Si(111), with one CH3 on each top Si atom, F atom (bonded to Si of the surface) of reacted F2 (split into CH3F (with CH3 from the slab, with no bond to the surface) and F (on Si)), coverage 0.87 per nm² | HSE06 ΔSCF on r²SCAN+rVV10 geometries (remark: not checked against measurements; other products may be lower) | ΔBE(F 1s) vs. F bonded to F in F2(g): -7.36 eV
clean (110) surface of In0.5Ga0.5As, F atom (bonded to Ga and In of the surface) of reacted ClF3 (split into Cl (on As and In), F (on Ga), F (on In) and F (on Ga and In)), coverage 0.69 × 10¹⁴ cm⁻² | HSE06 ΔSCF on r²SCAN+rVV10 geometries (remark: not checked against measurements; the alloy is an ordered stand-in; other products may be lower) | F 1s core-level shift vs. the mean of the 3 F atoms bonded to Cl in gas-phase ClF3: -4.29 eV
4H-SiC [P63mc], F on C's site next to Ge on Si's site, 4H polytype, charge +1, on the C site with 4 Si at 1.89 Å and the Si site with 4 C at 1.89 to 1.90 Å, atom: F with 2 Si at 1.79 to 1.80 Å, part of the defect | r²SCAN ΔSCF (remark: such values missed their lab check, which had only other elements) | F 1s core-level binding energy shift relative to substitutional F on the C site in charge state +1: 0.00 eV | initial-state contribution to the F 1s core-level shift relative to substitutional F on the C site in charge state +1: -0.01 eV | F 1s XPS shift due to final-state effects (referenced to fluorine substituting for carbon in the +1 charge state): 0.01 eV